DD-r2SCAN predicts that a pair made of a vacancy on the O sublattice and F on the O site in low quartz (SiO₂) (total magnetic moment 1 μB for q = +2 and 0 μB for q = +1, metastable configuration at q = +2) (remark: one charge is never the lowest (negative U); the pair isn't bound at some charges) has a configuration-coordinate difference ΔQ between the q = +2 and q = +1 equilibrium geometries of 5.36 amu^½ Å and a largest atom displacement on changing charge state, +2/+1 of 0.57 Å.
HISS gives a pair made of a vacancy on the In sublattice and a Ga antisite on the Zn site in InGaZnO₄ [P2/m] (cation-ordered structure, In site coordinated by 6 O, average distance 2.19 Å, total magnetic moment 1 μB for q = -1 and 0 μB for q = -2) a configuration-coordinate difference ΔQ between the q = -1 and q = -2 equilibrium geometries of 3.14 amu^½ Å and a largest atom displacement on changing charge state, -1/-2 of 0.21 Å.